Calculated properties

potassium vanadium chloride K5V3Cl12 [P-62m, no. 189] by r²SCAN+U+rVV10 => degree of spin polarization of the current 100 %
sodium palladium fluoride Na3Pd5F12 [C2/m, no. 12] by r²SCAN => degree of spin polarization of the current -100 %